DFT results

| Crystal | Symmetry | Case | Theory | Remark | Result |
|---|---|---|---|---|---|
| the Si vacancy on Ni-terminated δ-Ni2Si(100) | - | ideal cut, lowest-energy termination | r²SCAN | this method missed its lab check on pure metals' adatoms; its lowest form is Ni vacancy plus Ni on Si's site; a lower path may exist; uses lower magnetic states in which it wasn't relaxed | migration barrier counted from the lowest metastable state on its path (across [010]) 2.37 eV |
| titanium monosilicide | Pnma | paired Ti and Si vacancies | GGA-PBEsol | the same calculation in r2SCAN missed its lab check on diffusion in compounds | migration barrier counted from the lowest metastable state on its path (along c) 1.46 eV |
| AlCu₃ | Pmmn | paired Cu and Al vacancies, with the a axis shorter than b | RPBE | the same calculation in r2SCAN missed its lab check on diffusion in compounds; its lowest form is 2 × Cu vacancy plus Cu on Al's site; a lower path may exist | migration barrier counted from the lowest metastable state on its path (along b) 0.73 eV; saddle-point energy relative to the unreconstructed defect (along b) 0.73 eV; migration barrier (along c) 0.87 eV; activation energy of diffusion, formation plus migration (along c, stoichiometric crystal at 300 °C) 2.90 eV; migration barrier counted from the lowest metastable state on its path (along c) 0.74 eV; saddle-point energy relative to the unreconstructed defect (along c) 0.78 eV |